Computed values

Sc2Pt9Ga (P4/mmm) was studied in DFT (r2SCAN), where its partial DOS of Sc 3d states at E<sub>F</sub> per eV and Sc atom equals 0.15, its partial DOS of Pt 5d states at E<sub>F</sub> per eV and Pt atom equals 0.78, its partial DOS of Ga 4s states at E<sub>F</sub> per eV and Ga atom equals 0.037 and its partial DOS of Ga 4p states at E<sub>F</sub> per eV and Ga atom equals 0.064. Ca2Pt2In3 (C2/m) was studied in DFT (r2SCAN), where its partial DOS of Ca 3d states at E<sub>F</sub> per eV and Ca atom equals 0.24, its partial DOS of Pt 5d states at E<sub>F</sub> per eV and Pt atom equals 0.15, its partial DOS of In 5s states at E<sub>F</sub> per eV and In atom equals 0.043 and its partial DOS of In 5p states at E<sub>F</sub> per eV and In atom equals 0.38. Within DFT (r2SCAN), RhMg<sub>4</sub>La (Pmma) is found to have a partial DOS of La 5d states at E<sub>F</sub> per eV and La atom of 1.09, a partial DOS of La 4f states at E<sub>F</sub> per eV and La atom of 0.093 and a partial DOS of Rh 4d states at E<sub>F</sub> per eV and Rh atom of 0.30. Within DFT (r2SCAN), YbSiO<sub>3</sub> (Pm-3m) is found to have a partial DOS of Yb 5d states at E<sub>F</sub> per eV and Yb atom of 0.002, a partial DOS of Yb 4f states at E<sub>F</sub> per eV and Yb atom of 1.05, a partial DOS of Si 3p states at E<sub>F</sub> per eV and Si atom of 0.00 and a partial DOS of O 2p states at E<sub>F</sub> per eV and O atom of 0.004.